{"formula": "Ge1 Mo3 Si5", "sg": "I4mm", "case": "+2% biaxial strain in the (110) plane", "xc": "r2SCAN meta-GGA", "density of electronic states g(E) within roughly 0.2 eV on either side of the Fermi level [states/eV per atom]": 0.080, "strain energy Es [meV atom⁻¹]": 17.15, "mean biaxial stress (tension positive) [GPa]": 9.645}
{"formula": "intermetallic Ir4Au5Ni", "sg": "P4/mmm", "xc": "DFT-LDA", "density of electronic states g(E) within roughly 0.2 eV on either side of the Fermi level [states/eV per atom]": 1.553, "spin polarization around the Fermi energy [%]": -9.88, "maximum site-projected spin moment [μ_B]": 0.375}
{"formula": "intermetallic Fe14AlSn", "sg": "Cmmm", "case": "-1% biaxial strain in the (010) plane", "xc": "CHGNet 0.3.0 (machine-learned potential)", "volume per atom [Å³ per atom]": 12}
{"formula": "C2H8IN", "sg": "C2/m", "case": "at 1.5 GPa", "xc": "rVV10", "remark": "doubtful", "CBM effective mass [mₑ]": 0.80}
{"formula": "vanadium platinum nickel silicide VPt4Ni3Si4", "sg": "Pm", "xc": "vdW-DF-C09", "remark": "doubtful: it includes the strain energy of another functional's geometry", "ΔEf [eV/atom]": -0.6}
{"formula": "Fe4CuPd2Ni", "sg": "P4/mmm", "xc": "MACE-MPA-0 (machine-learned potential)", "remark": "without LO-TO splitting", "highest phonon wavenumber at q = 0 (without LO–TO splitting) [cm^-1]": 229}
{"formula": "intermetallic MgHfNi4", "sg": "F-43m", "case": "-2.4% biaxial strain in the (001) plane", "xc": "HSE06 hybrid DFT", "calculated band-gap energy [eV]": 0.0}
{"formula": "intermetallic Mn14FeCo", "sg": "P4/mmm", "xc": "DFT (PBEsol)", "ΔEf [eV/atom]": 0.0}